HISS gives H_O in a-InGaZnO4 (cooling rate 270 K/ps) (mean over sites) (remark: a learned potential made the glass; not checked against measurements; in r2SCAN it would probably ionise first at some sites) a minimum one-step migration barrier of H from a metal cation to a lattice oxygen, giving OH, in the +1 charge state of 1.60 eV and a ΔE‡ of the lowest-barrier H hop among metals, defect charge +1 of 1.62 eV.